Simulation summary

β-Ga2O3 (space group C2/m), Ca on Ga's site, on the 4i site with 6 O neighbours at a mean 2.00 Å by HSE06 → off-center distance of the Ca dopant, charge state +1 0.08 Å